Simulation summary

a-SiO₂ surface at a coverage of 4.1 OH/nm², band of the O-H stretch of hydrogen-bonded OH bonded to Si (mixed with the O-H stretch of weakly hydrogen-bonded OH bonded to Si; the higher in wavenumber of 2 such; one mode per cell) at the reacting site before the step O-H* + O-Si(nPr)Cl2* → (O)2Si(nPr)Cl* + HCl (earlier: Si(nPr)Cl3 binds at O-H and loses Cl as HCl), 1.5 nm² cell by rev-vdW-DF2 (remark: one small patch, and a learned potential made the glass) -> ⟨d⟩ of the stretching bonds 0.978 Å